1. 4H-silicon carbide in P6$_3$mc, no. 186, H$_\text{i}$, spin-polarized, total moment 0 μB at charge state +1 and 1 μB at charge state 0: HSE (remark: one charge is never the lowest (negative U); one vibration describes it poorly; from an extrapolated curve; such barriers missed their lab check, and real ones can be far lower) classical electron trapping barrier from configuration-coordinate potential energy curves, defect charge +1 before capture 0.17 eV, nonradiative electron capture barrier in the Marcus approximation, charge state +1 before capture 0.18 eV, Marcus activation energy for hole capture by the defect in charge state 0 0.02 eV
2. α-alumina, Ga$_\text{Al}$, spin-polarized, total moment 1 μB at charge state -1 and 0 μB at charge state -2: DD-r2SCAN (remark: one charge is never the lowest (negative U); such barriers missed their lab check, and real ones can be far lower) classical electron trapping barrier from configuration-coordinate potential energy curves, defect charge -1 before capture 0.00 eV, nonradiative electron capture barrier in the Marcus approximation, charge state -1 before capture 0.00 eV
3. Si (silicon), Fe$_\text{Si}$, spin-polarized, total moment 3 μB at charge state +1 and 4 μB at charge state 0: r²SCAN (remark: the spin is unsure; the carrier changes its orbital on the way; such barriers missed their lab check, and real ones can be far lower) classical barrier for hole capture at charge state 0 (configuration-coordinate diagram) 0.01 eV, Marcus activation energy for hole capture by the defect in charge state 0 0.00 eV
4. ordered Hf$_{0.5}$Zr$_{0.5}$O$_2$ in Pc, no. 7, Y$_\text{Hf}$, spin magnetic moments of 2 and 1 μB in charge states +1 and 0, respectively, metastable in charge state 0: DD-r2SCAN (remark: the same atoms are lower as another defect; the host also self-traps holes; from an extrapolated curve; such barriers missed their lab check, and real ones can be far lower) classical barrier for hole capture at charge state 0 (configuration-coordinate diagram) 0.01 eV, Marcus activation energy for hole capture by the defect in charge state 0 0.02 eV
5. β-silicon nitride in P6$_3$/m, no. 176, B$_\text{Si}$–H$_\text{i}$ complex, spin magnetic moments of 0 and 1 μB in charge states 0 and -1, respectively, metastable in charge state -1: DD-r2SCAN (remark: it has rearranged away from the named sites; one charge is never the lowest (negative U); one vibration describes it poorly; such barriers missed their lab check, and real ones can be far lower) classical electron trapping barrier from configuration-coordinate potential energy curves, defect charge 0 before capture 0.00 eV, nonradiative electron capture barrier in the Marcus approximation, charge state 0 before capture 0.01 eV
6. m-hafnium oxide, V$_\text{Hf}$, spin-polarized, total moment 0 μB at charge state 0 and 1 μB at charge state -1: r²SCAN (remark: a lower electronic state was found; the carrier changes its orbital on the way; one vibration describes it poorly; the host also self-traps holes; such barriers missed their lab check, and real ones can be far lower) classical barrier for hole capture at charge state -1 (configuration-coordinate diagram) 0.10 eV
7. alpha-quartz SiO2 in P3221, C on O's site, net spin 2 μB at charge 0 and 1 μB at charge -1: DD-r2SCAN (remark: from an extrapolated curve; such barriers missed their lab check, and real ones can be far lower) classical electron trapping barrier from configuration-coordinate potential energy curves, defect charge 0 before capture 0.98 eV
8. bixbyite indium oxide in Ia$\bar{3}$, no. 206, O$_\text{i}$, spin magnetic moments of 0 and 1 μB in charge states +2 and +1, respectively, metastable in charge state +2: DD-r2SCAN (remark: one vibration describes it poorly; the host also self-traps holes; such barriers missed their lab check, and real ones can be far lower) classical barrier for hole capture at charge state +1 (configuration-coordinate diagram) 0.73 eV